Calculated properties

* free-standing brookite TiO2(100) slab with 6 cation layers, Miller indices referred to a 9.2 × 5.4 × 5.1 Å cell, 1 H2O adsorbed per 28 Å² surface cell on each side: one-shot HSE06 on r2SCAN+rVV10 orbitals and geometries (remark: not checked against measurements; sensitive to the arrangement of H) ionisation energy minus that of the adsorbate-free film (taken from the bulk valence band edge, mean of both sides) -0.58 eV
* 4H-silicon carbide (P6_3mc), gold interstitial (Au_i), spin magnetic moments of 1 and 0 μB in charge states 0 and -1, respectively, metastable in charge state 0: HSE06 + one-dimensional multiphonon theory (remark: one charge is never the lowest (negative U); such values missed their lab check badly, and real capture can be far faster) direct multiphonon electron capture cross-section at room temperature, charge state 0 3e-16 cm², direct multiphonon electron capture cross-section at 150 K, charge state 0 2.4e-16 cm², direct multiphonon electron capture cross-section at 450 K, charge state 0 4.4e-16 cm², direct multiphonon rate coefficient for electron capture at room temperature into the defect with initial charge q = 0 5.9e-09 cm³/s, thermal activation energy of σn near 300 K, electron capture at q = 0 0.02 eV
* zinc-blende gallium phosphide, sodium-for-gallium substitution (Na_Ga), q = -2, without phonon-carrier scattering: PBEsol (partly with r2SCAN force constants) + T-matrix and Boltzmann transport (remark: the same calculation in r2SCAN missed its lab check on dopants that give free carriers; the defect's scattering is probably a little low) κL at room temperature with 1 × 10¹⁷ defects/cm³ 95.4 W/(m K), κ_lat(300 K) at a defect concentration of 1×10¹⁸ cm⁻³ 86.3 W/(m K), κ_lat(300 K) at a defect concentration of 1×10¹⁹ cm⁻³ 60.8 W/(m K), κL at room temperature with 1 × 10²⁰ defects/cm³ 30.0 W/(m K), 300 K lattice thermal conductivity at a defect density of 1E21 cm-3 11.5 W/(m K)
* IGZO (P2/m), rhodium-for-gallium substitution (Rh_Ga), cation-ordered cell, M = 2 μB at charge 0, M = 1 μB at charge -1: r2SCAN (remark: one charge would lose its carrier to a band; such barriers missed their lab check, and real ones can be far lower) classical activation energy for electron capture at charge 0, from the CC diagram 0.42 eV
* c-silicon, oxygen–gold defect pair (O_i–Au_Si), charge 0, spin 1/2, about Cs symmetry, nucleus: Si with 1 O at 1.62 Å, 2 Si at 2.33 Å and 1 Au at 2.42 Å, 3.99 Å from the atom with the most spin: r2SCAN on HSE06 geometries (remark: the isotropic part lacks core polarization) isotropic hyperfine constant a(²⁹Si) 13.0 MHz, axial component b of the ²⁹Si hyperfine tensor (A∥ = a + 2b) 0.87 MHz
* alpha-Al2O3 (R-3c), H on O's site, charge -1, H relaxed off the site, like an interstitial beside a vacancy: PBEsol H–Al distance (4th nearest Al among the neighbors of H and of its original site) 2.59 angstrom, H–Al bond-stretching force constant (4th closest Al atom among the neighbours of H and of its original site) -0.1 eV/Å², H–Al distance (5th nearest Al among the neighbors of H and of its original site) 3.48 angstrom, H–Al bond-stretching force constant (5th closest Al atom among the neighbours of H and of its original site) -0.5 eV/Å²
* β-Si3N4(0001) with 6.0 NH2 and 6.0 NH per nm², band of the C-H stretch of CH3 bonded to O (mixed with the antisymmetric C-H stretch of CH3 bonded to O; one mode per cell) at the reacting site after the step N-H* + Hf(OMe)4 → N-Hf(OMe)3* + MeOH, 1.5 nm² cell: rev-vdW-DF2 (remark: not checked against measurements; the product may have lower forms) out-of-plane IR intensity per cell 63 km/mol
* V-substituted 2H-MoS2 (P63/mmc, 2% of Mo replaced, N_V = 3.7×10²⁰ cm⁻³), non-SOC calculation, bulk layered phase, ordered array of charge-neutral dopants, undoped lattice constants from r2SCAN+rVV10: TASK on r2SCAN+rVV10 geometries (remark: not checked against measurements) band velocity at the Fermi surface normalized to the undoped band's (corrected for the dopant array's band folding) 0.98, retained spectral weight (unfolded band, Fermi surface) 85 %, V band character at EF 6.7 %, wavefunction weight of the undoped band on the replaced atom at kF 1.4 %
* AlBr2* → AlBr* + Br* on the Al-terminated Al3Ta(110) surface: harmonic transition-state theory on RPBE//rev-vdW-DF2 log₁₀ of the forward rate constant kf (s⁻¹) at 200 °C 7.0, log₁₀ of the forward rate constant kf (s⁻¹) at 300 °C 7.9, log₁₀ of the forward rate constant kf (s⁻¹) at 400 °C 8.6
* *TiF4 + *SiH3 → *TiF3 + *SiH3F on Si-terminated C54-type TiSi2(111): RPBE//rev-vdW-DF2 (remark: this method puts whole depositions too far uphill) ΔE_rxn (species adsorbed separately) 0.17 eV
* bare Cu(111), inhibitor layer of butyltrihydroxysilane (bound by Si(nBu)(OH)3 → SiC4H11O3* + ½ H2), 1.48 nm² cell: RPBE//r2SCAN+rVV10 (remark: r2SCAN+rVV10 missed its lab check on layers' densities and losses) saturation density of molecules, until sites are exhausted or further molecules bind over 0.5 eV more weakly than the first 4.7 molecules per nm²
* SO(OH) → SO + OH (gas phase): CCSD(T)//ωB97X-D3(BJ) (remark: not checked against measurements) bond dissociation energy (BDE) at 0 K 2.83 eV